Sc2W3N6 (space group Cm) by r²SCAN → magnetic moment per atom 0.00 μB/atom
Cr3Cu2S4Te (space group P6/mmm, No. 191) by r²SCAN → formation energy -0.51 eV per atom
Ge2Sc3 (space group P4/mbm, No. 127) by r²SCAN → formation energy -0.84 eV per atom
S4Sb3 (space group P2_1/c, No. 14) by r²SCAN+rVV10 → formation energy -0.30 eV per atom